| compound | system | theory | remark | result |
|---|---|---|---|---|
| unpassivated Ru(0001) surface | reaction W(CO)5* → W(CO)4* + CO* (further dissociation; following W(CO)6 → W(CO)5* + CO*; the grafted W is bonded to four Ru of the surface), slab model with a 1.01 nm² lateral cell | rev-vdW-DF2//r2SCAN+rVV10 | not checked against measurements; the initial surface has a lower form | energy change of the reaction -0.28 eV |
| elementary step Ir(acac)(CO)* → Ir(CO)* + acac* over Ir(211) | acac: acetylacetonate | optB88-vdW//rev-vdW-DF2 | this method puts whole depositions too far uphill | reaction energy for separately adsorbed reactants and products -0.43 eV |
| surface dissociation step CH$_{3}$CH(CH$_{2}$)CH$_{3}$* + * → CH$_{3}$C(CH$_{2}$)CH$_{3}$* + H* on Al/Co-terminated CoAl(110) | - | rev-vdW-DF2 | not checked against measurements | reaction energy for separately adsorbed reactants and products -0.64 eV |
| bond scission in MoOCl$_{4}$* yielding MoOCl$_{3}$* + Cl* on hexagonal MoSi$_{2}$(10$\bar{1}$1) terminated by Si atoms | - | rev-vdW-DF2 | this method puts whole depositions too far uphill | reaction energy for separately adsorbed reactants and products -0.84 eV |
| W(110) whose terrace holds 3.5 Cl atoms per nm² | etch step *WOCl3 + *Cl → WOCl4(g) (the W is an adatom, and takes Cl from the terrace), periodic surface cell, 1.13 nm² in area | RPBE//r2SCAN+rVV10 | not checked against measurements; its electronic state is in doubt; the initial surface has a lower form | ΔE$_{rxn}$ with the product adsorbed in its lowest-energy form found 0.47 eV |
| clean (110) facet of Mo | reaction Si(nPr)Cl3 → SiC3H7* + Cl* + Cl* + Cl* (in which further bonds part too; Si(nPr)Cl3 = trichloro(propyl)silane), 1.12 nm² of surface per supercell | rev-vdW-DF2//r2SCAN+rVV10 | not checked against measurements; other bonds change too | annealed-surface reaction energy, separated reactants to adsorbed products -5.42 eV |
| OH-terminated amorphous SiO$_{2}$ (4.1 OH nm⁻²) | reaction [C2H3O2]* + Mo(cht)(CO)3 → [C2H3O2]Mo(cht)(CO)2* + CO (Mo(cht)(CO)3 = tricarbonyl(cycloheptatriene)molybdenum) at a full inhibitor layer of acetic acid (bound by AcOH + OH* → C2H3O2* + H2O; 3.4 per nm²), less one molecule per cell,, 1.45 nm² of surface per supercell | ωB97M-V//r2SCAN+rVV10 | not checked against measurements; one patch of a glass that a learned potential made; the slab has a lower form | ΔE, separated reactants → adsorbed products 0.27 eV; overall reaction energy, separated reactants to separated products 0.50 eV |
| SiCl$_{2}$I$_{2}$_ads → SiClI$_{2}$_ads + Cl_ads on silicon-terminated Mo$_{3}$Si(110) | - | rev-vdW-DF2 | not checked against measurements | reaction energy for separately adsorbed reactants and products -0.37 eV |